DFT-PBEsol gives V<sub>2</sub>TaMoSi<sub>4</sub> [Pmm2] a crystal density of 7.308 g/cc, a mean NN distance of 2.538 angstrom, a lattice parameter along the a axis of 3.053 angstrom, a cell length b of 7.774 angstrom, a unit-cell edge length c of 4.701 angstrom and a mean distance between the vanadium site and the 12 closest atoms of 2.721 angstrom.